* Ba/W co-substituted Pca2₁ Hf0.5Zr0.5O2 (Ba on 6.25% of cation sites, W on 6.25% of cation sites), stress-free, one quasi-random Hf14Zr14Ba2W2O64 cell, single domain, axis 1 the long one and 3 along the polarization as counted from fluorite: LDA (remark: not checked against measurements) piezoelectric strain coefficient d33,f of a laterally clamped film, along c -6.08 pm/V